DFT results

We ran vdW-DF-cx on LaIrPtSi₂ (P4/nmm, No. 129) and found that its density of states within about 0.2 eV of the Fermi level is 0.344 states/eV per atom. When an ultrathin sheet of ordered WSe₁.₅Te₀.₅ (P2/m, No. 10) (1 monolayer) is calculated with r2SCAN+D3(BJ)-ATM, the cleavage energy is 0.33 J/m².